According to r2SCAN+rVV10, the PdSi (011)/Co (0001) interface has an interfacial distance of 1.71 Å.